DFT results

| Formula | Space group | System | Functional | Result |
|---|---|---|---|---|
| orthorhombic ordered GaP$_{0.25}$As$_{0.5}$Sb$_{0.25}$ | Pmm2, #25 | - | HSE06 | calculated minimum direct band gap 1.043 eV |
| SnS2 | Pnnm | on the lattice of PbS2 | optB88-vdW | min. optical phonon freq. at Γ (imag. as negative) -91.86 cm⁻¹ |